Compound, Space group, System, Method, Remark, Surface energy [J/m2]
cubic SrLaAuGe (110), F-43m, t_film = 7.9 Å, BEEF-vdW, doubtful: it includes the strain energy of another functional's geometry, 0.69
hexagonal CoNiGe (10-10), P-62m, t_film = 5.7 Å, PBEsol, -, 2.06
trigonal MgZn2O3 (10-10), P-3m1, t_film = 5.2 Å, LDA, doubtful: it includes the strain energy of another functional's geometry, 2.78
cubic CaScZnGa (110), F-43m, t_film = 9.7 Å, HSE06, doubtful: it includes the strain energy of another functional's geometry, 0.95
rhombohedral Rh4Cu (10-11), R-3m, t_film = 6.9 Å, PET-OMAD-S (machine-learned potential), -, 2.46
CsCl-type ThSe (110), -, t_film = 20.4 Å, HSEsol, doubtful: it includes the strain energy of another functional's geometry, 1.28
KLi2As, R-3m, "(11-20) surface, 11.0 Å film", r²SCAN, -, 0.69
tetragonal Hf4CN (110), I41md, t_film = 5.3 Å, r²SCAN, -, 2.59
trigonal BaIrPdO6 (11-20), P312, t_film = 10.5 Å, BEEF-vdW, doubtful: it includes the strain energy of another functional's geometry, 0.93
orthorhombic Ta2NbAsP2 (010), Amm2, t_film = 14.9 Å, HSE06, doubtful: it includes the strain energy of another functional's geometry, 2.81
tetragonal ordered Cd0.2Hg0.8S0.2Se0.8 (100), I-4m2, t_film = 8.6 Å, r²SCAN, -, 0.22
orthorhombic CaTi2N3 (100), Immm, t_film = 9.9 Å, r²SCAN, -, 1.83
hexagonal La2Rh3Ge (10-10), P63/mmc, t_film = 14.6 Å, MACE-MPA-0 (machine-learned potential), -, 1.11
trigonal Pt3Pd2Zn4 (10-11), P-3m1, t_film = 10.1 Å, HSE06, doubtful: it includes the strain energy of another functional's geometry, 1.49
tetragonal Rh5Pd (110), P4/mmm, t_film = 3.8 Å, vdW-DF, doubtful: it includes the strain energy of another functional's geometry, 2.11
rhombohedral CoNi2Al4 (0001), R-3m, t_film = 6.5 Å, r²SCAN, -, 1.81
Hf2Zn, I4/mmm, "(100) surface, 8.0 Å film", r²SCAN+SOC, doubtful: it includes the strain energy of another functional's geometry, 2.14
cubic HfAgCuIn (110), F-43m, t_film = 13.8 Å, PET-OMAD-S (machine-learned potential), "doubtful: the cells may differ in a second way, such as a distortion that only some of them made, so their differences needn't come from the stated change", 1.25
monoclinic AuAlS2 (001), C2/c, t_film = 5.8 Å, HSE06, -, 0.22
tetragonal ordered Cd0.2Hg0.8Se0.4Te0.6 (100), I-4m2, t_film = 4.5 Å, r²SCAN, -, 0.15
MgPd2, Pnma, "(001) surface, 12.2 Å film", r²SCAN+SOC, doubtful: it includes the strain energy of another functional's geometry, 1.51
trigonal MgSc3In2 (10-10), P-3m1, t_film = 12.9 Å, r²SCAN, -, 1.27
monoclinic NaAsS2 (001), C2/c, t_film = 8.2 Å, HSE06, -, 0.11
tetragonal Sc2Zn (100), I4/mmm, t_film = 6.5 Å, LDA, doubtful: it includes the strain energy of another functional's geometry, 1.73